First-principles data

elemental silicon (Si), complex of a substitutional B impurity and a substitutional Au impurity (B_Si–Au_Si), charge +1, spin 1/2, about C3v symmetry, nucleus: Si with 1 B at 2.06 Å and 3 Si at 2.38 to 2.39 Å, 2.06 Å from the atom with the most spin, mean of 3 alike by HSE06 (remark: sensitive to the k-mesh) → Voronoi atomic spin population ρ 0.014 electrons, s-projected spin magnetization within the atom's PAW sphere -0.002 electrons, p contribution to the site's PAW-sphere spin magnetisation -0.002 electrons, d-projected spin magnetization within the atom's PAW sphere 0.007 electrons
4H-carborundum, interstitial Ti atom (Ti_i), 4H polytype, charge 0, spin 1, about Cs symmetry, nucleus: C with 4 Si at 1.88 to 1.89 Å, 4.99 Å from the atom with the most spin, mean of 2 alike by r2SCAN on HSE06 geometries (remark: the ground state is unsure) → Voronoi atomic spin population ρ 0.007 electrons
monoclinic HfO2 (P21/c), interstitial F next to interstitial H, charge +1, spin 1/2, about C1 symmetry, nucleus: Hf with 7 O at 2.05 to 2.32 Å and 1 F at 2.22 Å, 2.21 Å from the atom with the most spin by PBEsol on HSE06 geometries → Voronoi atomic spin population ρ -0.002 electrons
beta-trisilicon tetranitride, complex of an interstitial H atom and Al incorporated on the Si sublattice (H_i–Al_Si), charge -1, spin 1/2, about Cs symmetry, nucleus: Si with 4 N at 1.73 to 1.74 Å, 2.74 Å from the atom with the most spin by DD-PBE0 on HSE06 geometries (remark: this charge is never the stable one) → Voronoi atomic spin population ρ -0.001 electrons